DFT results

According to DFT (PBEsol), the band of the antisymmetric Si-Cl stretch of Cl bonded to Hf and Si (one mode per cell) at the reacting site after the step O-H* + Si(nPr)Cl3 → O-Si(nPr)Cl2* + HCl on hydroxylated m-HfO2(-111) surface (OH coverage: 2.3 nm⁻² terminal, 2.3 nm⁻² bridging) (simulation cell of 1.3 nm²) (remark: such values missed their lab check in r2SCAN+rVV10; the product may have lower forms) has a harmonic frequency ω of 296 cm^-1.